First-principles data

- Li2ZnGeSe4 [I-42m]: DFT (PBEsol) (remark: without LO-TO splitting) highest zone-center phonon 375 cm-1
- Pb2TiNbO6 [P4/mmm]: CHGNet 0.3.0 (machine-learned potential) (remark: without LO-TO splitting) highest zone-center phonon 435 cm-1
- Cs2ThBr5I [I4mm], uniaxial [100] strain of +1.6%, laterally clamped: DFT (r2SCAN) (remark: without LO-TO splitting) highest zone-center phonon 187 cm-1
- CsRb2SbF6 [R3]: CAM-B3LYP (remark: without LO-TO splitting) highest zone-center phonon 468 cm-1